amorphous Ge25Se50Te25
functional: r2SCAN with HSE06's shift
remark: a learned potential made the glass
refractive index at 1550 nm: 2.930

glassy Al–Si–B–O–N (15.1 at.% Al, 13.6 at.% Si, 10.1 at.% B, 53.9 at.% O and 7.3 at.% N)
functional: r2SCAN
remark: a learned potential made the glass
zero-frequency dielectric constant: 5.92

melt-quenched amorphous WCuAl (atomic ratio W:Cu:Al = 59:31:10)
functional: r2SCAN
remark: a learned potential made the glass
density ρ: 14.66 g/cm^3
average coordination number: 12.4
mean bond distance: 2.759 Å
energy of formation ΔE_f: 0.334 eV atom⁻¹

glassy Si–La–O–N (33 at.% Si, 2.5 at.% La, 54.2 at.% O and 10.3 at.% N)
functional: HSE06
remark: a learned potential made the glass
calculated gap with tail states: 5.20 eV

glassy Si–B–Al–O–N (13.9 at.% Si, 13.5 at.% B, 12.3 at.% Al, 48.3 at.% O and 12.1 at.% N)
functional: r2SCAN with HSE06's shift
remark: a learned potential made the glass
calculated E_g (Tauc): 6.00 eV
refractive index at 633 nm: 1.621

glassy Si–Al–O–N (33.6 at.% Si, 1.8 at.% Al, 54.3 at.% O and 10.3 at.% N)
functional: r2SCAN with HSE06's shift
remark: a learned potential made the glass
calculated E_g (Tauc): 5.32 eV
refractive index at 633 nm: 1.537

amorphous Ti35Si33Nb32 oxide
functional: r2SCAN
remark: a learned potential made the glass
zero-frequency dielectric constant: 12.0

glassy GeAsS (atomic ratio Ge:As:S = 15:44:41)
functional: r2SCAN+D3
remark: a learned potential made the glass
per-atom formation energy: -0.0706 eV atom⁻¹